Computed values

Cs2TeSe4 in No. 5 | r2SCAN+rVV10 | density: 4.27 g/cc | E_hull (compound itself excluded from the hull): 120 meV atom⁻¹ | atomisation energy per atom: 2.78 eV per atom
Pb4La2SnTe9 in C2/m | r2SCAN+rVV10 | density: 6.82 g/cc | E_hull (compound itself excluded from the hull): 144 meV atom⁻¹ | atomisation energy per atom: 3.68 eV per atom | DOS at E_F: 0.38 per eV per atom
Zn2ScTe4 in No. 166 | r2SCAN+rVV10 | density: 5.52 g/cc | E_hull (compound itself excluded from the hull): 117 meV atom⁻¹ | atomisation energy per atom: 3.20 eV per atom | DOS at E_F: 0.47 per eV per atom
ThHfO4 in No. 88 | DFT (r2SCAN) | density: 9.78 g/cc | E_hull (compound itself excluded from the hull): 81 meV atom⁻¹ | atomisation energy per atom: 7.87 eV per atom
Cu3Hg4Ga in No. 123 | DFT (r2SCAN) | density: 12.59 g/cc | E_hull (compound itself excluded from the hull): 205 meV atom⁻¹ | atomisation energy per atom: 1.89 eV per atom | DOS at E_F: 0.29 per eV per atom
LiMg2InTe4 in Pmn21, no spin | r2SCAN+rVV10 | density: 4.26 g/cc | atomisation energy per atom: 3.12 eV per atom
K2ZnTe2 in No. 72 | DFT (r2SCAN) | density: 3.71 g/cc | E_hull (compound itself excluded from the hull): -51 meV atom⁻¹ | atomisation energy per atom: 2.59 eV per atom
Co2CuTe in No. 164 | DFT (r2SCAN) | density: 7.35 g/cc | E_hull (compound itself excluded from the hull): 128 meV atom⁻¹ | atomisation energy per atom: 3.85 eV per atom | DOS at E_F: 0.61 per eV per atom
Mn11ScGe11O33(BO3) in No. 1 | hybrid DFT (HSE06) | density: 4.78 g/cc | E_hull (compound itself excluded from the hull): 21 meV atom⁻¹
NiSe2O7 in No. 15 | r2SCAN+U+rVV10 | density: 3.93 g/cc
Cu2TiO3 in No. 12 | r2SCAN+U | density: 5.36 g/cc | E_hull (compound itself excluded from the hull): 79 meV atom⁻¹
Hf3Sn2O8 in No. 14 | DFT (r2SCAN) | density: 8.52 g/cc | E_hull (compound itself excluded from the hull): 31 meV atom⁻¹ | atomisation energy per atom: 6.75 eV per atom
SrLa2NiS2 in No. 63 | DFT (r2SCAN) | density: 5.28 g/cc | E_hull (compound itself excluded from the hull): 62 meV atom⁻¹ | atomisation energy per atom: 5.03 eV per atom | DOS at E_F: 0.56 per eV per atom
LiScCuAl in F-43m | DFT (r2SCAN) | density: 3.93 g/cc | E_hull (compound itself excluded from the hull): -18 meV atom⁻¹ | atomisation energy per atom: 3.66 eV per atom | DOS at E_F: 0.08 per eV per atom
NaSc6N2 in No. 164 | DFT (r2SCAN) | density: 3.01 g/cc | E_hull (compound itself excluded from the hull): 103 meV atom⁻¹ | atomisation energy per atom: 4.74 eV per atom | DOS at E_F: 0.40 per eV per atom
hexagonal lanthanum oxysulfide in No. 164 | DFT (r2SCAN) | density: 5.72 g/cc | E_hull (compound itself excluded from the hull): -121 meV atom⁻¹ | atomisation energy per atom: 6.76 eV per atom [observed: density 5.81 g/cm³ (hexagonal)]
Mn4Fe3CuAs4 in No. 111 | DFT (r2SCAN) | density: 7.10 g/cc | E_hull (compound itself excluded from the hull): 40 meV atom⁻¹ | atomisation energy per atom: 3.78 eV per atom | DOS at E_F: 0.35 per eV per atom
Ba2Y2O5 in No. 55 | DFT (r2SCAN) | density: 5.47 g/cc | atomisation energy per atom: 6.30 eV per atom
Ca16Si3BiSbTe7 in P1 | DFT (r2SCAN) | density: 3.90 g/cc | E_hull (compound itself excluded from the hull): 53 meV atom⁻¹ | atomisation energy per atom: 3.73 eV per atom
Mg2RhP in No. 194 | DFT (r2SCAN) | density: 4.66 g/cc | E_hull (compound itself excluded from the hull): 151 meV atom⁻¹ | atomisation energy per atom: 3.64 eV per atom | DOS at E_F: 0.36 per eV per atom
ZrTa2B4As2 in No. 71 | DFT (r2SCAN) | density: 8.93 g/cc | atomisation energy per atom: 6.40 eV per atom | DOS at E_F: 0.359 per eV per atom
MoIr2Pt6 in No. 162 | DFT (r2SCAN) | density: 20.28 g/cc | E_hull (compound itself excluded from the hull): 68 meV atom⁻¹ | atomisation energy per atom: 6.11 eV per atom | DOS at E_F: 1.09 per eV per atom
Si2OSeS2 in No. 118 | DFT (r2SCAN) | density: 2.53 g/cc | E_hull (compound itself excluded from the hull): 62 meV atom⁻¹ | atomisation energy per atom: 4.64 eV per atom
orthorhombic MnCoGe | DFT (r2SCAN) | density: 7.96 g/cc | E_hull (compound itself excluded from the hull): 21 meV atom⁻¹ | atomisation energy per atom: 4.17 eV per atom